DFT results

P2S3 (Pnma, no. 62)
functional: r²SCAN+D4
remark: doubtful: it includes the strain energy of another functional's geometry
heat of formation: -0.09 eV per atom
experiment: P2S3 (phase not stated): formation enthalpy -19.2 kcal/mol (298 K)

Yb2Ni4SnPb (P4/mmm, no. 123)
functional: PBEsol
heat of formation: -0.14 eV per atom

Ag3Te (I4/mmm, no. 139)
functional: r²SCAN+D4+SOC
remark: doubtful: it includes the strain energy of another functional's geometry
heat of formation: 0.03 eV per atom

InGaTeS (Ima2)
functional: SCAN
remark: doubtful: it includes the strain energy of another functional's geometry
heat of formation: -0.44 eV per atom

Rb2TiF5 (Immm, no. 71)
functional: optB88-vdW
remark: doubtful: it includes the strain energy of another functional's geometry
heat of formation: -3.44 eV per atom

Mg8Au2Cu4AlGa (P2/m)
functional: HSE06
heat of formation: -0.22 eV per atom

Na3Bi3ZrS8 (R-3m, no. 166)
functional: MACE-MPA-0 (machine-learned potential)
heat of formation: -0.91 eV per atom

MgAuBiTe3 (P21/m)
functional: r²SCAN
heat of formation: -0.38 eV per atom

LaAg2Sn2 (I4/mmm, no. 139)
functional: PET-OMAD-S (machine-learned potential)
heat of formation: -0.46 eV per atom

SnTe2 (Pa-3, no. 205)
functional: PET-MAD-S 1.6 (machine-learned potential)
heat of formation: -0.12 eV per atom

HfSb3 (Cmcm, no. 63)
functional: LDA
heat of formation: -0.31 eV per atom

Ni2AlGe3 (C222_1, no. 20)
functional: MS1
remark: doubtful: it includes the strain energy of another functional's geometry
heat of formation: -0.35 eV per atom

BaMgAg (I4/mmm, no. 139)
functional: PET-OMAD-S (machine-learned potential)
heat of formation: -0.16 eV per atom

ordered InP0.5Sb0.5 (I-42d, no. 122)
functional: HSE06
heat of formation: -0.25 eV per atom

Rb2Si2Se5 (C2/c, no. 15)
functional: r²SCAN
remark: doubtful: it includes the strain energy of another functional's geometry
heat of formation: -0.98 eV per atom

HfNb2Ge (Cmcm, no. 63)
functional: PET-OMat-S (machine-learned potential)
heat of formation: -0.43 eV per atom

Ge6SnSi3C6 (Pm)
functional: PET-OMat-S+D3(BJ) (machine-learned potential)
heat of formation: 0.37 eV per atom

TiNiSi2 (P4/nmm)
functional: PET-OMat-S (machine-learned potential)
heat of formation: -0.60 eV per atom

Ba2Sr3Nb4O15 (P3m1, no. 156)
functional: MACE-MPA-0 (machine-learned potential)
heat of formation: -3.01 eV per atom

CdSbI (P2_1/m, no. 11)
functional: r²SCAN+D3(BJ)
heat of formation: -0.47 eV per atom

Ti3Ru2Pt (P4/mmm, no. 123)
functional: PET-OMat-S (machine-learned potential)
heat of formation: -0.74 eV per atom

Pb3SSeTe (C2/m, no. 12)
functional: PBEsol
heat of formation: -0.47 eV per atom

In2FeCo9N3 (P-3m1)
functional: MACE-MPA-0 (machine-learned potential)
heat of formation: 0.01 eV per atom

SrPtH4 (Immm, no. 71)
functional: PBEsol
heat of formation: -0.56 eV per atom